Computed values

a-In–Ga–Zn–O with cation ratio In:Ga:Zn = 4:2:3, In atom (neighbours O at 2.05, 2.12, 2.15, 2.17 and 2.25 Å; nearest metal Zn at 3.12 Å), defect-free quenched configuration #6 | LAK ΔSCF on r²SCAN geometries (remark: not checked against measurements; a learned potential made the glass) | In 3d XPS binding energy shift vs. the mean over In atoms in the defect-free film 0.14 eV
a-In–Ga–Zn–O with cation ratio In:Ga:Zn = 3:1:2, In atom (neighbours O at 2.18, 2.18, 2.23, 2.25, 2.25 and 2.32 Å; nearest metal Ga at 3.05 Å; 2.59 Å from the defect) at interstitial H (charge +1; as a hydroxyl; nearest metals In at 2.6 Å, In at 2.6 Å, In at 2.7 Å, In at 3.1 Å and In at 3.3 Å) | HSE06 ΔSCF on r²SCAN geometries (remark: not checked against measurements; a learned potential made the glass; without the cell's charged background, about 0.2 eV higher per unit of positive charge) | In 3d XPS binding energy shift vs. the mean over In atoms in the defect-free film 0.39 eV
a-In–Ga–Zn–O with cation ratio In:Ga:Zn = 5:1:3, In atom (with a share of the trapped electrons; neighbours O at 2.15, 2.18, 2.18 and 2.23 Å; nearest metal Ga at 2.99 Å; 2.12 Å from the defect) at an O vacancy (charge 0; the missing O was bonded to 2 In, 1 Ga and 1 Zn; nearest metals Ga at 1.8 Å, In at 2.1 Å, In at 2.1 Å, Zn at 2.5 Å and Ga at 3.5 Å) | r²SCAN ΔSCF (remark: not checked against measurements; a learned potential made the glass) | In 3d XPS binding energy shift vs. the mean over In atoms in the defect-free film -0.24 eV
amorphous InGaZnO4 of low density (5.53 g/cm³), In atom (with a share of the trapped electrons; neighbours O at 2.14, 2.18, 2.18 and 2.59 Å; nearest metal Zn at 2.64 Å; 2.88 Å from the defect) at an O vacancy holding one H (charge -1; as H on metal; the missing O was bonded to 1 Ga and 2 Zn; nearest metals Ga at 1.8 Å, Zn at 2.1 Å, Zn at 2.6 Å, In at 2.9 Å and Ga at 3.1 Å) | HSE06 ΔSCF on r²SCAN geometries (remark: not checked against measurements; a learned potential made the glass; the structure isn't a minimum in HSE06; it may ionize in a larger cell; metals trap two of the electrons, and in HSE06 such forms are almost never as stable as charge +1; includes a lasting rearrangement of the glass; without the cell's charged background, about 0.2 eV higher per unit of positive charge) | In 3d XPS binding energy shift vs. the mean over In atoms in the defect-free film -0.79 eV
a-In–Ga–Zn–O with cation ratio In:Ga:Zn = 2:1:1, In atom (with a share of the trapped electrons; neighbours O at 2.08, 2.19, 2.29, 2.49 and 2.51 Å; nearest metal Ga at 2.62 Å; 2.97 Å from the defect) at interstitial H (charge -1; as a hydroxyl; nearest metals In at 2.8 Å, In at 2.8 Å, In at 2.9 Å, In at 3.0 Å and In at 3.1 Å) | LAK ΔSCF on r²SCAN geometries (remark: not checked against measurements; a learned potential made the glass; it may ionize in a larger cell; metals trap two of the electrons, and in HSE06 such forms are almost never as stable as charge +1; includes a lasting rearrangement of the glass; without the cell's charged background, about 0.2 eV higher per unit of positive charge) | In 3d XPS binding energy shift vs. the mean over In atoms in the defect-free film -0.49 eV
amorphous HfO2 on amorphous In3GaZn2O8, In atom (bonded to 4 O at 2.06 to 2.20 Å and 1 N at 2.20 Å; bonded to the added N; 3.1 Å into the amorphous In3GaZn2O8 from the interface) at N on O's site with added H (charge 0; 2.4 Å into the amorphous In3GaZn2O8 from the interface) in a stack | HSE06 ΔSCF (remark: atoms' shifts narrowly missed their lab check; one small model of the interface; a lower structure may be missing) | In 3d core-level shift relative to the same atom in the defect-free structure -0.16 eV
amorphous In-Ga oxide (In:Ga = 1:2), In atom (with a share of the trapped electrons; neighbours O at 2.21, 2.32 and 2.37 Å; H at 2.26 Å; nearest metal Ga at 3.14 Å; 2.02 Å from the defect) at an O vacancy holding one H (charge -1; as H on metal; the missing O was bonded to 1 In and 3 Ga; nearest metals In at 2.0 Å, Ga at 2.1 Å, Ga at 2.2 Å, Ga at 2.4 Å and Ga at 3.2 Å) | LAK ΔSCF on r²SCAN geometries (remark: not checked against measurements; a learned potential made the glass; metals trap two of the electrons, and in HSE06 such forms are almost never as stable as charge +1; without the cell's charged background, about 0.2 eV higher per unit of positive charge) | In 3d XPS binding energy shift vs. the mean over In atoms in the defect-free film -0.44 eV
amorphous InGaO_x (In/Ga = 3/1), In atom (neighbours O at 2.11, 2.14, 2.14, 2.23 and 2.25 Å; nearest metal In at 2.96 Å; 3.76 Å from the defect) at an O vacancy (charge +2; the missing O was bonded to 4 In and 1 Ga; nearest metals Ga at 2.2 Å, In at 2.2 Å, In at 2.4 Å, In at 2.5 Å and In at 2.6 Å) | r²SCAN ΔSCF (remark: not checked against measurements; a learned potential made the glass; includes a lasting rearrangement of the glass; without the cell's charged background, about 0.2 eV higher per unit of positive charge) | In 3d XPS binding energy shift vs. the mean over In atoms in the defect-free film 0.44 eV
a-In–Ga–Zn–O with cation ratio In:Ga:Zn = 2:2:1, In atom (neighbours O at 2.12, 2.16, 2.21, 2.41, 2.50 and 2.55 Å; H at 1.92 Å; nearest metal Ga at 2.97 Å; 1.92 Å from the defect) at interstitial H (charge -1; as H on metal; nearest metals In at 1.9 Å, In at 2.0 Å, Ga at 2.8 Å, Ga at 3.0 Å and In at 3.3 Å) | HSE06 ΔSCF on r²SCAN geometries (remark: not checked against measurements; a learned potential made the glass; usually not the lowest form at this charge; without the cell's charged background, about 0.2 eV higher per unit of positive charge) | In 3d XPS binding energy shift vs. the mean over In atoms in the defect-free film -0.01 eV
a-In–Ga–Zn–O with cation ratio In:Ga:Zn = 1:2:1, In atom (with a share of the trapped electrons; neighbours O at 2.22, 2.23 and 2.45 Å; nearest metal Ga at 2.95 Å; 2.9 Å from the defect) at interstitial H (charge -1; as a hydroxyl; nearest metals Ga at 2.3 Å, In at 2.5 Å, Ga at 2.6 Å, In at 2.8 Å and Ga at 2.9 Å) | LAK ΔSCF on r²SCAN geometries (remark: not checked against measurements; a learned potential made the glass; it may ionize in a larger cell; metals trap two of the electrons, and in HSE06 such forms are almost never as stable as charge +1; includes a lasting rearrangement of the glass; without the cell's charged background, about 0.2 eV higher per unit of positive charge) | In 3d XPS binding energy shift vs. the mean over In atoms in the defect-free film -0.90 eV
amorphous In2O3, In atom (neighbours O at 2.08, 2.13, 2.15, 2.18 and 2.20 Å; nearest metal In at 3.25 Å; 2.57 Å from the defect) at interstitial H (charge +1; as a hydroxyl; nearest metals In at 2.6 Å, In at 2.6 Å, In at 2.7 Å, In at 3.1 Å and In at 3.3 Å) | HSE06 ΔSCF on r²SCAN geometries (remark: not checked against measurements; a learned potential made the glass; without the cell's charged background, about 0.2 eV higher per unit of positive charge) | In 3d XPS binding energy shift vs. the mean over In atoms in the defect-free film 0.12 eV
amorphous In-Ga-Zn oxide (In:Ga:Zn = 1:1:2), In atom (with a share of the trapped electrons; neighbours O at 2.14, 2.14, 2.39 and 2.46 Å; nearest metal Zn at 2.60 Å; 1.85 Å from the defect) at an O vacancy holding one H (charge -1; as H on metal; the missing O was bonded to 2 In and 2 Zn; nearest metals Zn at 1.6 Å, In at 1.9 Å, Zn at 2.3 Å, In at 2.8 Å and Zn at 3.5 Å) | r²SCAN ΔSCF (remark: not checked against measurements; a learned potential made the glass; metals trap two of the electrons, and in HSE06 such forms are almost never as stable as charge +1; without the cell's charged background, about 0.2 eV higher per unit of positive charge) | In 3d XPS binding energy shift vs. the mean over In atoms in the defect-free film -0.41 eV
a-In–Ga–Zn–O with cation ratio In:Ga:Zn = 5:1:6, In atom (with a share of the trapped electrons; neighbours O at 2.10, 2.11, 2.23 and 2.25 Å; nearest metal In at 2.88 Å; 2.35 Å from the defect) at an O vacancy holding one H (charge -1; as H on metal; the missing O was bonded to 3 In; nearest metals In at 1.9 Å, In at 2.2 Å, In at 2.4 Å, In at 2.5 Å and Ga at 3.6 Å) | r²SCAN ΔSCF (remark: not checked against measurements; a learned potential made the glass; it may ionize in a larger cell; metals trap two of the electrons, and in HSE06 such forms are almost never as stable as charge +1; includes a lasting rearrangement of the glass; without the cell's charged background, about 0.2 eV higher per unit of positive charge) | In 3d XPS binding energy shift vs. the mean over In atoms in the defect-free film -0.12 eV
amorphous InZnO_x (In/Zn = 1/1), In atom (with a share of the trapped electrons; neighbours O at 2.25, 2.26, 2.31, 2.33 and 2.50 Å; nearest metal Zn at 3.04 Å; 2.6 Å from the defect) at interstitial H (charge -1; as a hydroxyl; nearest metals In at 2.6 Å, Zn at 2.6 Å, In at 2.6 Å, Zn at 2.7 Å and In at 2.9 Å) | HSE06 ΔSCF on r²SCAN geometries (remark: not checked against measurements; a learned potential made the glass; it may ionize in a larger cell; metals trap two of the electrons, and in HSE06 such forms are almost never as stable as charge +1; without the cell's charged background, about 0.2 eV higher per unit of positive charge) | In 3d XPS binding energy shift vs. the mean over In atoms in the defect-free film -0.39 eV
CuAu-I ordered InGaAs2 (space group P-4m2), interstitial As, In and Ga in alternate (001) planes (the real alloy is mostly random), charge +1, atom: In with 4 As at 2.63 to 2.69 Å, 4.1 Å from the defect | HSE06 ΔSCF on r²SCAN geometries (remark: such values missed their lab check, which had only other elements; one k-point can split like atoms by about 0.3 eV) | In 3d BE shift vs. pristine crystal 0.34 eV
amorphous InGa3Zn2O8 with an amorphous HfO2 overlayer, In atom (bonded to 5 O at 2.06 to 2.22 Å; 2.2 Å from the defect's centre; 1.0 Å into the amorphous InGa3Zn2O8 from the interface) at an O vacancy (charge +2; 2.5 Å into the amorphous InGa3Zn2O8 from the interface) in a stack | PBEsol ΔSCF on HSE06 geometries (remark: atoms' shifts narrowly missed their lab check; one small model of the interface; includes a wider rearrangement of the stack) | In 3d core-level shift relative to the same atom in the defect-free structure 0.74 eV | initial-state contribution to the In 3d core-level shift relative to the same atom without the defect 0.80 eV | final-state (screening) contribution to the In 3d binding energy shift relative to the same atom in the defect-free structure -0.06 eV
a-SiO2 on a-InGaZnO4 (model 2), In atom (bonded to 5 O at 2.12 to 2.19 Å and 1 F at 2.36 Å; bonded to the added F; 1.8 Å into the amorphous InGaZnO4 from the interface) at an O vacancy with added 2 F (charge 0; 1.5 Å into the amorphous InGaZnO4 from the interface) in a stack | r²SCAN ΔSCF on HSE06 geometries (remark: atoms' shifts narrowly missed their lab check; one small model of the interface; includes a wider rearrangement of the stack) | In 3d core-level shift relative to the same atom in the defect-free structure 0.64 eV
amorphous In-Ga-Zn oxide (In:Ga:Zn = 2:1:2), metal with a share of the trapped electrons at an O vacancy (charge 0) | LAK ΔSCF on r²SCAN geometries (remark: not checked against measurements; a learned potential made the glass; some sites may ionize in a larger cell) | In 3d ⟨ΔEb⟩ over 12 In sites (zero at the mean In binding energy of the film without defects) -0.33 eV | In 3d CLS (min. of 12 In sites, site BE minus average In BE in the defect-free film) -0.72 eV | maximum ΔEB(In 3d) over 12 In-occupied sites, referenced to the mean for In in the defect-free film -0.06 eV | 1-standard-deviation spread of the In 3d XPS chemical shift over the 12 sites at which that atom is indium 0.24 eV | avg. ΔBE(In 3d) (7 sites bonded to 4 O, vs. mean In BE of the defect-free film) -0.26 eV | avg. ΔBE(In 3d) (3 sites bonded to 5 O, vs. mean In BE of the defect-free film) -0.29 eV
a-In–Ga–Zn–O with cation ratio In:Ga:Zn = 3:1:1, In atom (neighbours O at 2.05, 2.09, 2.23, 2.23, 2.27 and 2.47 Å; nearest metal Ga at 3.23 Å), defect-free quenched configuration #4 | HSE06 ΔSCF on r²SCAN geometries (remark: not checked against measurements; a learned potential made the glass) | In 3d XPS binding energy shift vs. the mean over In atoms in the defect-free film -0.09 eV